First-principles data

An O atom (bonded to 1 In and 3 Ga at 1.86 to 2.39 Å) in amorphous oxide of In and Ga in the atomic ratio 1:2 (defect-free quenched configuration #7) was studied in r2SCAN meta-GGA (remark: such values missed their lab check; a learned potential made the glass), where its quadrupole coupling C_Q of ¹⁷O equals 3.76 MHz and its field-gradient asymmetry η equals 0.36.

Within ωB97M-V/SMD//B3LYP-D4 with 12 explicit outer waters plus a DLPNO-CCSD(T) correction found without them, the reaction [Hf(OH)4(H2O)2] + C4H6O5 ⇌ [Hf(C4H3O5)(OH)(H2O)3] + 2 H2O in aqueous solution (ligand, in any protonation state: L-malate) (remark: not checked against measurements, and ωB97M-V/SMD's mean absolute error on binding constants is 2.5 log units) is found to have a log10 of the equilibrium constant at 25 °C of 12.4.

The germanium–hydrogen complex (Ge_C–H_i) in cubic diamond (C) (total spin moment of 1 μB in the 0 charge state and 0 μB in the -1 charge state, with a metastable structure in the 0 charge state) was studied in DD-r2SCAN (remark: the pair isn't bound at some charges), where its transition level above valence band (0/-1) equals 4.07 eV and its transition level below conduction band (0/-1) equals 1.51 eV.

Within r2SCAN meta-GGA, wurtzite BeO alloyed with Zn at 25% of the cation sites (stress-free, Be36Zn12O48 SQS supercell, one configuration, monodomain) (remark: not checked against measurements) is found to have an elastic constant C11 of 352 GPa, an elastic constant C12 of 131 GPa, an elastic constant C13 of 110 GPa, an elastic constant C33 of 376 GPa and an elastic constant C44 of 102 GPa.

An oxygen–silicon divacancy (Vac_O–Vac_Si) in alpha-quartz SiO2 (energetically preferred configuration in each charge state) was studied in HSEsol (remark: depends on the cell's size; not checked against measurements), where its lowest principal value of the elastic dipole (positive if it expands the crystal) (charge -2, Fermi level at the valence band top) equals -35.9 eV, its middle principal value of the elastic dipole (positive if it expands the crystal) (charge -2, Fermi level at the valence band top) equals -19.6 eV and its highest principal value of the elastic dipole (positive if it expands the crystal) (charge -2, Fermi level at the valence band top) equals 4.0 eV.

The magnesium–hydrogen complex (Mg_Ti–H_i) in rutile (TiO2) (charge -1, C1 symmetry, atom: the defect's H, with 1 O and 1 Ti as neighbours) was studied in r2SCAN meta-GGA (remark: the perfect host has unstable modes in r2SCAN), where its on-site force constant (stiffest axis, with all other atoms held) equals 44.1 eV/Å², its on-site force constant (middle axis, with all other atoms held) equals 3.92 eV/Å², its on-site force constant (softest axis, with all other atoms held) equals 1.75 eV/Å² and its harmonic zero-point energy with H less that with D equals 91 meV.

The antimony–tellurium complex (Sb_Si–Te_Si) in diamond cubic Si [Fd-3m] (charge 0, spin 1/2, about C3v symmetry, nucleus: Si with 4 Si at 2.36 Å, 4.48 Å from the atom with the most spin, mean of 3 alike) was studied in HSE06 hybrid DFT (remark: the cell is far too small for this state; the isotropic part lacks core polarization), where its principal ²⁹Si hyperfine value (smallest in size) equals -14.9 MHz, its principal ²⁹Si hyperfine value (middle in size) equals -14.9 MHz and its principal ²⁹Si hyperfine value (largest in size) equals -15.3 MHz.

Within DFT (PBEsol), Ti substitution for Hf at the (110) twin boundary in m-HfO2 (charge state 0, single solute atom in a 1.15 nm² boundary cell) (remark: not checked against measurements; the cut leaves faces that lie above the crystal's plain ones) is found to have a Rice-Wang change in the work of separation per solute atom (negative if embrittling) (solute at its most stable site on either fracture surface) of -0.44 eV.